First-principles data

- AlCl₃ adsorbate on a hydroxylated monoclinic HfO₂(001) surface with a bridging OH coverage of 7.6 per nm², coverage 0.95 per nm², reacted: split into AlCl2 (on Hf and O) and Cl (on Hf), 1 Al-Cl bond opened: RPBE-D3//r2SCAN+rVV10 (remark: not checked against measurements; counts from the monomer, though the vapour can be largely dimers; other products may be lower) reactive adsorption energy from the gas (negative if exothermic) -2.52 eV